First-principles data

BEEF-vdW on rev-vdW-DF2 geometries gives an ordered monolayer of the amine C6H7N (R-NH2 → RNH2*, R = phenyl) on bare monoclinic HfO2(-111) substrate (2.29 molecules/nm², 1 per cell) (remark: this kind of calculation missed its lab check; such changes were mostly too negative) a change in work function on coating (the step in the vacuum level, with no band bending) of -1.21 eV.
PBEsol on HSE06 geometries predicts that a defect pair of an Al-for-Ga substitution and interstitial N in wurtzite gallium mononitride (charge +2, spin 1/2, about C1 symmetry, nucleus: Al with 4 N at 1.84 to 1.91 Å, part of the defect, 1.91 Å from the atom with the most spin) has a quadrupole coupling eQVzz/h of ²⁷Al of 18.1 MHz and a net spin on the atom (in its Voronoi cell) of 0.015 electrons.
r2SCAN predicts that a Pb-for-Sn substitution in inverse spinel dizinc stannate (space group P4122, No. 91) has a Bader charge of the Pb atom (defect charge 0) of 2.12 e.
r2SCAN+rVV10 gives ZrCl4 on the OH/H-terminated Si0.5Ge0.5(100) surface (OH on each dimer's Si, H on its Ge, on alternate sides of the row) (molecularly adsorbed at 0.82 per nm²) (remark: one random arrangement of the alloy) a net Bader charge on the adsorbate of -0.06 e and a vacuum level shift on adsorption of 0.75 eV.
r2SCAN+rVV10//rev-vdW-DF2 gives the elementary step IrF6* → IrF5* + F* on F-covered Ir(111) with 5.8 preadsorbed F atoms per nm² (surface cell area 1.03 nm²) (remark: the same calculation in rev-vdW-DF2 missed its lab check on clean surfaces' barriers) an activation barrier from the adsorbed reactant of 0.37 eV, an energy of the transition state relative to the gas-phase reactant of -2.50 eV and an energy of the transition state less that on the clean surface, both relative to the gas of 0.26 eV.
PBEsol on r2SCAN geometries gives Mo diffusing by the vacancy mechanism in zirconium(III) nitride (space group Fm-3m, No. 225) (Zr-site substitutional–vacancy pair, vacancy also on the Zr site) (remark: the same calculation in r2SCAN missed its lab check) an activation energy of diffusion at a fixed vacancy concentration of 3.94 eV.
r2SCAN predicts that an In atom (bonded to 5 O; 3.54 Å from the defect) at an O vacancy holding one H (charge -1; as H on metal; the missing O was bonded to 1 In and 2 Zn; nearest metals Zn at 1.9 Å, Zn at 2.3 Å, Zn at 2.9 Å, In at 2.9 Å and Zn at 3.3 Å) in amorphous In-Ga-Zn-O (In:Ga:Zn = 1:1:2) (remark: not checked against measurements; a learned potential made the glass; it may ionize in a larger cell; metals trap two of the electrons, and in HSE06 such forms are almost never as stable as charge +1; includes a lasting rearrangement of the glass; without the cell's charged background, about 0.2 eV higher per unit of positive charge; with the core hole its sign may differ) has an initial-state In 1s binding-energy shift (relative to its element's mean in the defect-free film) of 0.12 eV and an initial-state In 1s binding-energy shift (relative to the same atom without the defect) of 0.04 eV.
transition-state theory on optB88-vdW//r2SCAN+rVV10 predicts that tetrakis(dimethylamido)hafnium adsorbed on a full inhibitor layer of 1,2,4-triazole (bound by triazole → C2H3N3*; 2.7 per nm²), less one molecule per cell, on W(110) (clean surface) (1.48 nm² slab cell, gas phase at 10 Pa) (remark: not checked against measurements; with estimated vibrations) has a log10 of the equilibrium fractional coverage by the intact molecule, ignoring reactions (250 °C) of -1.4.
LAK with a full core hole on r2SCAN geometries predicts that an O atom (of a hydroxyl; neighbours Zn at 1.99 Å (which has 4 O), In at 2.17 Å (5 O), In at 2.59 Å (6 O); H at 1.010 Å; 1.01 Å from the defect) at interstitial H (charge +1; as a hydroxyl; nearest metals Zn at 2.4 Å, In at 2.6 Å, In at 2.7 Å, Zn at 2.8 Å and Ga at 2.9 Å) in amorphous In-Ga-Zn oxide (In:Ga:Zn = 2:2:1) (1 eV broadening, energy scale calibrated to ZnO's measured peak) (remark: not checked against measurements; a learned potential made the glass) has a peak cross-section of the O K-edge absorption (1st of 3 peaks) of 0.77 Mb, a peak cross-section of the O K-edge absorption (2nd of 3 peaks) of 1.47 Mb and a peak cross-section of the O K-edge absorption (3rd of 3 peaks) of 0.48 Mb.
r2SCAN+rVV10 gives initially bare wurtzite ZnO(10-10), after adsorbing 17.9 H per nm² (1.34 nm² cell) (remark: a rebuilt layer, which a real surface needn't reach) a mean Bader charge before the modification (surface O bonded to 1 H of the added atoms) of -1.24 e, a mean Bader charge after the modification (surface O bonded to 1 H of the added atoms) of -1.27 e, a mean length of the intact back bonds to Zn before the modification (surface O bonded to 1 H of the added atoms) of 1.899 Å and a mean length of the intact back bonds to Zn after the modification (surface O bonded to 1 H of the added atoms) of 1.983 Å.
r2SCAN predicts that an In atom (neighbours O at 2.13, 2.13, 2.17, 2.23, 2.30 and 2.51 Å; nearest metal In at 3.16 Å; 5.2 Å from the defect) at an O vacancy (charge +1; the missing O was bonded to 4 In; nearest metals In at 2.0 Å, In at 2.4 Å, In at 2.6 Å, In at 2.6 Å and Zn at 3.3 Å) in amorphous In-Ga-Zn-O (In:Ga:Zn = 5:1:3) (remark: not checked against measurements; a learned potential made the glass; it may ionize in a larger cell; this method's Ga and In couplings were 30 to 70% too small in two measured radicals; the isotropic part lacks core polarization) has an isotropic ¹¹⁵In hyperfine coupling of 118 MHz, a principal ¹¹⁵In hyperfine value (smallest in size) of 116 MHz, a principal ¹¹⁵In hyperfine value (middle in size) of 116 MHz and a principal ¹¹⁵In hyperfine value (largest in size) of 121 MHz.
r2SCAN with semicore states gives an O atom (bonded to 4 In at 2.15 to 2.36 Å) in amorphous In-Ga-O with In:Ga = 3:1 (defect-free, melt-quenched sample 3) (remark: such values missed their lab check; a learned potential made the glass) a quadrupole coupling C_Q of ¹⁷O of 2.94 MHz.
r2SCAN+rVV10 predicts that a single Ir atom adsorbed on the Mo(110) surface at a biaxial tensile strain of 3% (remark: not checked against measurements) has a hopping diffusion barrier in the easiest direction of 0.759 eV.
harmonic transition-state theory on optB88-vdW//rev-vdW-DF2 predicts that the surface reaction CH3CCH2* → CH3CCH* + H* on the Al-terminated γ-TiAl(110) surface (remark: the same calculation in rev-vdW-DF2 missed its lab check on barriers) has a log10 of the forward rate constant in s⁻¹ (200 °C) of 11.2, a log10 of the forward rate constant in s⁻¹ (300 °C) of 11.6, a log10 of the forward rate constant in s⁻¹ (400 °C) of 11.9 and a log10 of the backward rate constant in s⁻¹ (300 °C, per site at unit coverages) of 4.0.
CCSD(T)//PBE0-D3(BJ) gives the gas-phase reaction HfCl(NH2)3 → Hf(NH2)3 + Cl (remark: not checked against measurements) a bond dissociation enthalpy at 298 K of 527.3 kJ/mol.
HSE06 gives interstitial H near the interface of Al2O3 on As-terminated In0.5Ga0.5As(001) (1.3 Å into the In0.5Ga0.5As from interface 2, the lower As-terminated (001) face of In0.5Ga0.5As against Al2O3, bonded to 1 As at charge +1, bonded to 1 As at charge -1) (remark: one site in one model; one charge is only metastable; not converged with the cell's size; a charge may be bound only by the small cell; this method missed its lab check) a transition level above valence band of In0.5Ga0.5As (0/-1) of 0.59 eV, a transition level below conduction band of In0.5Ga0.5As (0/-1) of -0.07 eV, a transition level above valence band of amorphous Al2O3 (0/-1) of 4.17 eV and a transition level below conduction band of amorphous Al2O3 (0/-1) of 1.26 eV.
DD-RSH-CAM gives Rh on Si's site in Si2ON2 (space group Cmc21) (remark: the carriers may be the host's own; a charge may not be stable) a highest stable charge of 3 e.
rev-vdW-DF2 gives the band of the O-H stretch of OH bonded to Si (2 modes per cell) at the reacting site before the step O-H* + Si(nPr)Cl3 → O-SiCl3* + C3H8 on (101)-oriented alpha-cristobalite SiO2 with 4.9 Q3 Si-OH surface sites per nm² (cell area 1.6 nm²) (remark: not checked against measurements) an infrared intensity (per cell, field normal to the surface) of 6.0 km/mol.
LAK on r2SCAN geometries predicts that a Ga atom (neighbours O at 1.82, 1.87, 1.91 and 1.96 Å; nearest metal Zn at 2.85 Å; 2.78 Å from the defect) at an O vacancy (charge +2; the missing O was bonded to 1 In and 2 Ga; nearest metals Ga at 2.6 Å, In at 2.7 Å, Ga at 2.8 Å, Zn at 3.3 Å and Ga at 3.3 Å) in amorphous In-Ga-Zn-O (In:Ga:Zn = 2:1:2) (remark: such values missed their lab check; a learned potential made the glass) has a quadrupole coupling C_Q of ⁷¹Ga of 35.0 MHz and a field-gradient asymmetry η of 0.60.
r2SCAN+rVV10 gives a Cl atom (in Cl4Si2; bonded to Si; one of 2 alike) of reacted Si2Cl6 (split into Cl4Si2 (on Ni and Si) and 2 × Cl (on Si)) on clean NiSi(010) slab (Miller indices referred to the Pnma cell with b shortest) (0.89 nm⁻² coverage) (remark: the thin slab distorts; the surface is metastable, as it has a lower form; other products may be lower) a bond length Cl-Si of 2.07 Å and a height above the adsorbate-free surface's top heavy atom of 3.6 Å.
PBE0-D3(BJ)//ωB97X-D3(BJ) predicts that the gas-phase dissociative electron attachment e⁻ + SbFCl2 → SbCl2 + F⁻ (remark: not checked against measurements) has a thermochemical threshold energy at 0 K of 1.26 eV.
r2SCAN-D4/SMD//B3LYP-D4 gives the silicon nitride wet-etch step in which aqueous H3O⁺ breaks the Si-N bond of the model cluster Si(NH2)2F-NHSiH3 by acid hydrolysis (plus 4 explicit H2O, etchant conc. 1 M, proceeding associatively) (remark: this method missed its lab check) a Gibbs energy of the reactant complex relative to the separated reactants (25 °C) of -3.8 kJ/mol, a Gibbs energy of the first transition state relative to the separated reactants (Si-O forms, 25 °C) of 13.5 kJ/mol, a Gibbs energy of the first intermediate relative to the separated reactants (adduct, 25 °C) of -25.7 kJ/mol, a Gibbs energy of the third transition state relative to the separated reactants (H transfer, 25 °C) of -29.7 kJ/mol, a Gibbs energy of the third intermediate relative to the separated reactants (adduct, 25 °C) of -53.5 kJ/mol and a Gibbs energy of the fourth transition state relative to the separated reactants (Si-N breaks, 25 °C) of -21.9 kJ/mol.
B2GP-PLYP-D3(BJ)//ωB97X-D3(BJ) gives gaseous Cr(CO)3 (name: tricarbonylchromium) (remark: this method's mean absolute error is over its lab check's limit; a ground state's spin is unsure) an adiabatic ionization energy of 5.77 eV.
PBEsol on r2SCAN geometries predicts that an extra Sb atom in organosilicate glass (SiCOH) with CH2 as a quarter of its bridges (E_F at midgap) (remark: not checked against measurements; the glass is a bond-switching model) has a most stable charge state of 0.00 e.